Compound, Symmetry, Case, Method, Theoretical widest band gap in the vicinity of the Fermi level [eV], Theoretical HOMO-LUMO gap [eV]
Cd7HgS7Se, Cm, "neutral S vacancy (site 4 of 5), 32-atom cell", HSE06, 2.052, 2.052